DFT results

r²SCAN+rVV10 gives a (10-1) slab of Ge5Te7 (C2/m) (remark: perhaps lowered by a distortion) an E_surf of 0.3 J m-2.

r²SCAN gives a (221) slab of Sc2MgGe2 (P4/mbm) an E_surf of 1.3 J m-2.